Computed values

[DFT (r2SCAN)] β-Si3N4(0001) with 6.0 Cl and 6.0 NH per nm², recoil ejection of H from the surface, kick along the outward normal to the H atom, which has 1 H-N bond to the surface and lies 1.01 Å below the highest atom, 1.50 nm² cell at 0 K (remark: not checked against measurements): frozen-atom removal energy (to take neutral H far away with every atom frozen) = 4.99 eV
[ωB97M-V//ωB97X-D3(BJ)] the gas-phase dissociation WSF4⁻ → WF4 + S⁻ (remark: not checked against measurements): dissociation energy at 0 K = 4.96 eV
[DFT (LDA)] rutile TiO2, (110) film strained 25% of the way to the lattice of IrO2, space group P42/mnm (remark: not checked against measurements): strain energy relative to the stress-free cell = 13.2 meV per formula unit, mean in-plane stress (positive if tensile) = 3.7 GPa, strain imposed on the film's plane through the basal lattice constant (positive if tensile) = -0.61 %, strain imposed on the film's plane through lattice constant c (positive if tensile) = 1.89 %
[ωB97M-V//ωB97X-D3(BJ)] gas-phase addition of BCl3 to MoO2Cl2 to form MoO(BCl2O)Cl3 (remark: not checked against measurements): reaction enthalpy at 298 K = -39.5 kJ/mol, Gibbs energy of reaction at 100 °C and 1 bar = 23.7 kJ/mol, Gibbs energy of reaction at 200 °C and 1 bar = 41.6 kJ/mol, Gibbs energy of reaction at 300 °C and 1 bar = 59.4 kJ/mol, Gibbs energy of reaction at 400 °C and 1 bar = 77.2 kJ/mol
[rev-vdW-DF2//r2SCAN+rVV10] hydroxylated α-cristobalite SiO2(101) (single silanols, 4.9 OH/nm²), reaction O-AlMe2* + OH → O-AlMe(OH)* + Me (ligand's substitution by a radical; following O-H* + AlMe3 → O-AlMe2* + CH4; the grafted Al is bonded to one O and one OH of the surface), computational cell spanning 1.63 nm^2 (remark: not checked against measurements; an electron probably moves on adsorption; the surface has already gained unpaired spins): activation barrier (from the adsorbed state) = 0.15 eV
[DFT (r2SCAN)] InGaZnO4 in a low-density amorphous state at 4.75 g/cm³, O atom (bonded to 1 In and 2 Ga; 3.31 Å from the defect) at interstitial H (charge +1; as a hydroxyl; nearest metals Ga at 2.6 Å, In at 2.8 Å, Ga at 2.9 Å, Zn at 3.0 Å and Zn at 3.4 Å) (remark: such values missed their lab check; a learned potential made the glass): quadrupole coupling C_Q of ¹⁷O = 4.10 MHz, field-gradient asymmetry η = 0.15
[r2SCAN ΔSCF] amorphous In-Zn oxide (In:Zn = 1:3), O atom (neighbours Zn at 1.98 Å (which has 4 O), In at 2.06 Å (5 O), Zn at 2.07 Å (4 O), In at 2.17 Å (5 O); 3.47 Å from the defect) at an O vacancy (charge +2; the missing O was bonded to 1 In and 3 Zn; nearest metals Zn at 1.7 Å, In at 2.0 Å, Zn at 2.6 Å, Zn at 3.1 Å and Zn at 3.2 Å) (remark: not checked against measurements; a learned potential made the glass; without the cell's charged background, about 0.2 eV higher per unit of positive charge): core-level O 1s binding-energy shift (relative to its element's mean in the defect-free film) = -0.49 eV
[hybrid DFT (HSE06)] HfO2 (hafnium oxide) (space group Pca2_1), oxygen divacancy (VO–VO), lowest-energy configuration for each charge state (remark: the pair may not be bound; a doubtful electronic state; not checked against measurements): change in formation energy at a hydrostatic volume change of -1.5% (charge +2, Fermi level at the valence band top) = -22 meV, change in formation energy at a hydrostatic volume change of +1.5% (charge +2, Fermi level at the valence band top) = 2 meV, change in formation energy at +2% biaxial strain in the (001) plane (charge +2, Fermi level at the valence band top) = -87 meV, change in formation energy at -1% strain under uniaxial stress along [100] (charge +2, Fermi level at the valence band top) = 1 meV, change in formation energy at +1% strain under uniaxial stress along [100] (charge +2, Fermi level at the valence band top) = -14 meV
[ωB97X-D3(BJ)] gaseous RhH⁻, doublet, anion of: rhodium monohydride: zero-point energy = 0.116 eV, harmonic wavenumber = 1873 cm-1
[optB88-vdW//rev-vdW-DF2] H2* → 2 H* on Cl-precovered Rh(111) (7.0 Cl/nm²), periodic surface cell of 1.01 square nanometres (remark: the same calculation in rev-vdW-DF2 missed its lab check on clean surfaces' barriers): activation barrier from the adsorbed reactant = 0.31 eV, reverse activation barrier from the separately adsorbed products = 0.62 eV, energy of the transition state relative to the gas-phase reactant = 0.25 eV
[HSE06 ΔSCF on r2SCAN+rVV10 geometries] Si(100)-(2×1) with two F atoms per dimer, one at each end, surface Si atom (bonded to F and 2 Si, and to C of the adsorbate; 1.4 Å below the adsorbate-free surface's top heavy atom) beside reacted pyridine (inserted into a surface Si-Si bond), surface concentration Γ = 0.85 nm⁻² (remark: other products may be lower): core-level Si 2p3/2 binding energy (from the vacuum level of the adsorbate-free surface, calibrated to one measured line) = 106.77 eV, core-level Si 2p3/2 binding-energy shift (relative to the substrate's own line) = 1.05 eV
[DFT (r2SCAN)] ordered Hf0.5Zr0.5O2 (space group Pc), substitutional Au on the Hf site (AuHf), polar o-phase, (001) planes stacked Hf/Zr/Hf/Zr, q = +1: Bader charge of Zr (one atom 3.5 Å from the defect's centre) = 2.67 e, Bader charge of Hf (one atom 3.5 Å from the defect's centre) = 2.65 e, Bader charge of Hf (one atom 3.6 Å from the defect's centre) = 2.66 e, Bader charge of O (one atom 3.6 Å from the defect's centre) = -1.31 e, Bader charge of Zr (one atom 3.7 Å from the defect's centre) = 2.67 e, Bader charge of O (one atom 4.5 Å from the defect's centre) = -1.30 e
[ωB97M(2)//PBE0-D3(BJ)] gas-phase reaction Fe(tfac)3 → Fe(tfac)2 + tfac, tfac: trifluoroacetylacetonato (remark: not checked against measurements; a ground state's spin is unsure): bond dissociation enthalpy at 298 K = 215.8 kJ/mol
[ωB97M-V//r2SCAN+rVV10] Si0.5Ge0.5(100)(2×1) with one Cl per dimer atom, etch step (*Ge)(*GeCl)(*Si)SiCl + HCl(g) → (*GeCl)(*Si)SiCl2 + *GeH (HCl breaking the Si-Ge back bond), in-plane supercell area: 1.22 nm2 (remark: r2SCAN+rVV10 missed its lab check on barriers; one random arrangement of the alloy): activation barrier (from the adsorbed state) = 1.80 eV, transition-state energy (relative to the separated reactants) = 1.64 eV, reverse barrier = 1.50 eV, overall barrier (largest rise from any state to a later one) = 1.80 eV
[HISS] near-interface Ge dangling bond with three Ge back-bonds at GeO2/Ge(001), 0.9 Å into the Ge from interface 1, total charge +1, reaction: Ge-H + H on an anion → bare Ge + H2 (remark: one path at one site in one model; a doubtful saddle; no saddle lies above both ends; not checked against measurements): energy of the transition state relative to the neutral dangling bond alone, H2 in the gas and a hole at the valence edge of Ge = 0.31 eV
[ωB97X-D3(BJ)] gaseous MoCl5(OH)⁻, doublet, anion of: pentachloro(hydroxo)molybdenum: zero-point energy = 0.547 eV, lowest harmonic wavenumber = 74 cm-1, highest harmonic wavenumber = 3777 cm-1